Simulation summary

[ωB97M-V/SMD//B3LYP-D4 with no outer waters] aqueous [NbO(HPO4)(OH)2(H2O)]⁻, distorted octahedral, singlet, ligand bound by 2 phosphoryl O, protonated at phosphoryl O; ligand, in any protonation state: phosphate: Wiberg bond order from Nb to the ligand's phosphoryl O = 0.45, Wiberg bond index between niobium and the oxo oxygen = 1.81, lowest Nb–OH WBI = 0.84, maximum Nb–OH Wiberg bond index = 0.85, Nb–OH2 Wiberg bond index = 0.14
[r2SCAN+rVV10] OH-terminated amorphous HfO₂ (6.7 OH nm⁻²), reaction O-H* + Hf(OtBu)4 → O-Hf(OtBu)3* + tBuOH (Hf(OtBu)4 = tetrakis(tert-butoxo)hafnium) at a full inhibitor layer of bis(dimethylamino)dimethylsilane (bound by SiMe2(NMe2)2 + H* → SiC4H12N* + C2H7N; 1.7 per nm²), simulation cell cross-section 1.19 nm² (remark: a surface atom is drawn up, over an unknown barrier; an unconfirmed saddle; one patch of a glass that a learned potential made): shorter reacting H–O bond distance at the saddle point = 0.96 angstrom, reacting H-O distance at the transition state (longer of two) = 1.96 angstrom, shorter reacting Hf–O bond distance at the saddle point = 1.97 angstrom, reacting Hf-O distance at the transition state (longer of two) = 3.09 angstrom